Simulation summary

A surface Ni atom (bonded to 4 Si, and to Cl and Mo of the adsorbate; 0.3 Å above the adsorbate-free surface's top heavy atom) beside intact adsorbed MoOCl4 on clean NiSi(010) slab (Miller indices referred to the Pnma cell with b shortest) (adsorbed at an areal density of 0.89/nm²) was studied in PBEsol ΔSCF on r2SCAN+rVV10 geometries (remark: its lab check passed, but had no case like this; the thin slab distorts; the surface is metastable, as it has a lower form; at best metastable, as a reacted form is lower), where its EB(Ni 2p3/2) − EB(substrate Ni 2p3/2) equals -0.73 eV.